Simulation summary

crystal  symmetry  method  result
BiBeRuO5  P-1  HSE06  calculated least direct gap 1.13 eV
CuHfMoS4  Imma  HSE06  calculated least direct gap 1.42 eV; density 5.71 g/cm³; energy above competing phases 51 meV/atom
ThCN  C2/m  HSE06  calculated least direct gap 2.91 eV
Sc2S5  Cc  r2SCAN+rVV10  calculated least direct gap 1.76 eV